First-principles data

Compound, Space group, Method, Range-separation parameter μ [Å⁻¹]
cubic TaIrGe, F4̄3m, a fit to the RPA's screening (on r2SCAN's bands), 1.43
trigonal LiMgAlO₃, P3₁12, a fit to the RPA's screening (on r2SCAN's bands), 1.48
hexagonal RbF, P6₃/mmc, a fit to the RPA's screening (on r2SCAN's bands), 1.33
orthorhombic Ba₂CdAs₂, Pnma, a fit to the RPA's screening (on r2SCAN's bands), 1.14
tetragonal TaBO₄, I4₁/a, a fit to the RPA's screening (on r2SCAN's bands), 1.56
ZnIn2GeN4, I-4, a fit to the RPA's screening (on r2SCAN's bands), 1.36
triclinic LiZnI₃, P1, a fit to the RPA's screening (on r2SCAN's bands), 1.14
orthorhombic Th₂Ta₂O₉, C222₁, a fit to the RPA's screening (on r2SCAN's bands), 1.40
rhombohedral CaHgO₂, R3̄m, a fit to the RPA's screening (on r2SCAN's bands), 1.33
tetragonal Zn₂Sn₅P₈, P4̄2m, a fit to the RPA's screening (on r2SCAN's bands), 1.21
Ca3CdZnAs2Se2, R3m, a fit to the RPA's screening (on r2SCAN's bands), 1.22
ZnGa2GeAsP3, Cm, a fit to the RPA's screening (on r2SCAN's bands), 1.23
NaSn2I3Br2, Cmcm, a fit to the RPA's screening (on r2SCAN's bands), 1.03
Sr2HfSiO6, Fm-3m, a fit to the RPA's screening (on r2SCAN's bands), 1.50
NbS₃-I, P1̄, a fit to the RPA's screening (on r2SCAN's bands), 1.35
BiGeBO5, P31, a fit to the RPA's screening (on r2SCAN's bands), 1.37